## Hf2Ti2CN in Cmmm
WC results
density of states within about 0.2 eV of the Fermi level: 0.549 states/eV per atom

## Ta3AlC2 in P63/mmc, +1.5% uniaxial strain along [0001]
r2SCAN results
lattice constant a: 3.077 Å
lattice constant c: 19.49 Å
density: 12.34 g/cm³
mean distance to the nearest neighbour: 2.310 Å
shortest distance from Ta to its first shell of neighbours: 2.190 Å
longest distance from Ta to its first shell of neighbours: 2.214 Å
measured: unstrained Ta3AlC2 (MAX phase, P63/mmc): a = 3.09, c = 19.15 Å; unstrained Ta3AlC2 (P63/mmc): density 12.2 g/cm³ (theoretical density from lattice parameters)

## BaSr2CaS4 in P2/m
PET-OMat-S (machine-learned potential) results
volume: 28.3 Å³/atom

## BaNbCuAs2 in I-4m2, No. 119
MACE-MPA-0 (machine-learned potential) results
lowest optical phonon at the zone centre (negative if imaginary): 68.10 cm⁻¹

## Ti3Ta2NbFe3Ru3 in Cmm2, No. 35
PBEsol results
density of states within about 0.4 eV of the Fermi level: 0.706 states/eV per atom
spin polarisation near the Fermi level: 38.83 %
shear modulus (Hill average): 87.60 GPa
Young's modulus (Hill average): 232.9 GPa
largest spin moment on one atom: 1.032 μB
Poisson's ratio (Hill average): 0.329

## Ag8SF6 in R-3, No. 148
SevenNet-0 (machine-learned potential) results
formation energy: -0.81 eV/atom

## Be4Zn4S5Se3 in R3m, No. 160
HISS results
computed band gap: 3.64 eV

## YNi2Ge in R-3m, No. 166
PBEsol results
remark: without LO-TO splitting
highest zone-center phonon frequency: 274 cm-1

## STO (SrTiO3) in R-3, No. 148, -1.5% biaxial strain parallel to (10-10)
r2SCAN results
static dielectric constant: 15.9
measured: unstrained SrTiO3 (cubic, Pm-3m): static permittivity 310

## ordered Zr0.25Ti0.75S2 in R-3m, No. 166
r2SCAN+rVV10 results
remark: doubtful: it includes the strain energy of another functional's geometry
formation energy: -1.62 eV/atom

## Sc3GeTe2 in Immm, No. 71
HSE06 results
density of states within about 0.2 eV of the Fermi level: 0.323 states/eV per atom
shear modulus (Hill average): 44.89 GPa
Young's modulus (Hill average): 111.3 GPa
Poisson's ratio (Hill average): 0.240
longitudinal speed of sound in a polycrystal: 4.941 km/s
transverse speed of sound in a polycrystal: 2.891 km/s

## aluminum monotelluride (AlTe) in Fmm2, No. 42
HSE06+D3(BJ) results
computed band gap: 1.51 eV

## MgZrRuRh in F-43m, No. 216
rSCAN results
density of states within about 0.2 eV of the Fermi level: 0.570 states/eV per atom
mean Fermi velocity: 5.431 10⁵ m/s

## MgCd2C3N6 in C2/m, No. 12
HSE06 results
remark: doubtful: it includes the strain energy of another functional's geometry
energy of mixing from MgCN2 and CdCN2 in the R-3m structure: 4.038 meV/atom

## Sn4PbS2Se3 in Imm2, at 1 GPa
LDA results
volume: 24.5 Å³/atom

## Te2SeSO8 in Cm
PBEsol results
computed band gap: 2.77 eV